DFT results

[hybrid DFT (HSE06)] α-GeTe, Ta substitutional on Ge (Ta_Ge) (remark: a further charge may be stable; this method missed its lab check): lower end of the stable charge-state range = 0.00 e
[hybrid DFT (HSE06)] As2Se3 (C2/m), Si interstitial defect (Si_i) (remark: a further charge may be stable; a lower state may be missing; this method missed its lab check): lower end of the stable charge-state range = 0.00 e
[hybrid DFT (HSE06)] cubic Y2O3 (Ia-3), W substitutional on Y (W_Y), on the 8a site with 6 O neighbours at a mean 2.28 Å (remark: a charge may not be stable; the carriers may be the host's own): lower end of the stable charge-state range = -1 e
[DD-RSH-CAM] hexagonal InN, O interstitial defect (O_i) (remark: a lower state may be missing; a further charge may be stable; this method missed its lab check): lower end of the stable charge-state range = 0.00 e
[hybrid DFT (HSE06)] In3AlAs4 (P-43m), interstitial Cr, an ordered alloy (remark: a lower state may be missing; a further charge may be stable; this method missed its lab check): lower end of the stable charge-state range = 0.00 e
[hybrid DFT (HSE06)] Al7BN8 (Cm), In on B's site, an ordered alloy (remark: the carriers may be the host's own; a charge may not be stable): lower end of the stable charge-state range = -2 e
[hybrid DFT (HSE06)] ZrHfO4 (P21), P interstitial defect (P_i), an ordered alloy (remark: a lower state may be missing; the guest may have taken a host atom's site; this method missed its lab check): lower end of the stable charge-state range = -3 e
[r2SCAN with HSE06 band edges] zinc-blende GeSi (F-43m), Li substitutional on Ge (Li_Ge) (remark: a charge may not be stable): lower end of the stable charge-state range = -2 e
[DD-RSH-CAM] 2H-WSe2 (P63/mmc), Al interstitial defect (Al_i) (remark: a lower state may be missing; a further charge may be stable; this method missed its lab check): lower end of the stable charge-state range = 0.00 e
[DD-RSH-CAM] CaF2 (Fm-3m), Mg interstitial defect (Mg_i) (remark: a lower state may be missing; the guest may have taken a host atom's site; the carriers may be the host's own; a further charge may be stable; this method missed its lab check): lower end of the stable charge-state range = 0.00 e
[hybrid DFT (HSE06)] 4H-SiC (P63mc), Er on C's site, on the 2a site with 4 Si neighbours at a mean 1.89 Å (remark: a further charge may be stable; not checked against measurements): lower end of the stable charge-state range = -1 e
[r2SCAN with HSE06 band edges] A-La2O3, vanadium substitutional on La (remark: a charge may not be stable; a further charge may be stable; this method missed its lab check): lower end of the stable charge-state range = -4 e
[r2SCAN with HSE06 band edges] wurtzite GaN (P63mc), Re substitutional on Ga (Re_Ga) (remark: a further charge may be stable): lower end of the stable charge-state range = 0.00 e
[r2SCAN+rVV10 with HSE06 band edges] monoclinic As2Te3, Sn substitutional on Te (Sn_Te), on the 4i site with 3 As neighbours at a mean 2.80 Å (remark: a further charge may be stable; a charge may not be stable; this method missed its lab check): lower end of the stable charge-state range = -2 e
[hybrid DFT (HSE06)] t-ZrO2, Ce substitutional on Zr (Ce_Zr) (remark: not checked against measurements): lower end of the stable charge-state range = -1 e
[DD-RSH-CAM] trigonal Te, C on a lattice site (C_Te) (remark: a further charge may be stable; a charge may not be stable; this method missed its lab check): lower end of the stable charge-state range = -2 e
[hybrid DFT (HSE06)] wurtzite AlN (P63mc), Co interstitial defect (Co_i) (remark: a lower state may be missing; this method missed its lab check): lower end of the stable charge-state range = -1 e
[DD-RSH-CAM] GaInZnO4 (R3m), Mg substitutional on In (Mg_In) (remark: this method missed its lab check): lower end of the stable charge-state range = -1 e
[hybrid DFT (HSE06)] rutile SnO2, Ti substitutional on Sn (Ti_Sn) (remark: a charge may not be stable; a further charge may be stable; this method missed its lab check): lower end of the stable charge-state range = 0.00 e
[DD-RSH-CAM] ferroelectric NbLiO3, In substitutional on Nb (In_Nb) (remark: a charge may not be stable; a further charge may be stable): lower end of the stable charge-state range = -3 e
[r2SCAN with HSE06 band edges] diamond-cubic Ge (Fd-3m), Mn interstitial defect (Mn_i) (remark: a lower state may be missing; this method missed its lab check): lower end of the stable charge-state range = 0.00 e
[DD-RSH-CAM] alpha-quartz SiO2 (P3221), Fe substitutional on Si (Fe_Si) (remark: this method missed its lab check): lower end of the stable charge-state range = -2 e
[hybrid DFT (HSE06)] zinc-blende GaP, As interstitial defect (As_i) (remark: a lower state may be missing; a further charge may be stable; this method missed its lab check): lower end of the stable charge-state range = -1 e
[DD-RSH-CAM] anatase TiO2 (I41/amd), Ge substitutional on Ti (Ge_Ti): lower end of the stable charge-state range = 0.00 e
[DD-RSH-CAM] bromellite (BeO), Cu interstitial defect (Cu_i) (remark: a lower state may be missing; the carriers may be the host's own; a further charge may be stable; this method missed its lab check): lower end of the stable charge-state range = -1 e
[r2SCAN with HSE06 band edges] Al5Y3O12 garnet, La substitutional on Y (La_Y) (remark: a charge may not be stable; the carriers may be the host's own): lower end of the stable charge-state range = -1 e
[hybrid DFT (HSE06)] c-BN, O interstitial defect (O_i) (remark: a lower state may be missing; a charge may not be stable; this method missed its lab check): lower end of the stable charge-state range = -2 e
[hybrid DFT (HSE06)] HfSiO4 (I41/amd), Ge substitutional on Hf (Ge_Hf) (remark: a further charge may be stable): lower end of the stable charge-state range = -2 e
[r2SCAN with HSE06 band edges] GeSi3 (P-4m2), Mg substitutional on Ge (Mg_Ge), an ordered alloy (remark: a charge may not be stable; this method missed its lab check): lower end of the stable charge-state range = -2 e
[DD-RSH-CAM] α-AlF3 (R-3c), interstitial N (remark: a lower state may be missing; the guest may have taken a host atom's site; a further charge may be stable; this method missed its lab check): lower end of the stable charge-state range = -3 e
[r2SCAN with HSE06 band edges] monoclinic HfO2, Sr substitutional on Hf (Sr_Hf) (remark: a further charge may be stable): lower end of the stable charge-state range = -2 e
[hybrid DFT (HSE06)] cubic In2O3, B substitutional on In (B_In), on the 24d site with 6 O neighbours at a mean 2.19 Å (remark: a further charge may be stable): lower end of the stable charge-state range = 0.00 e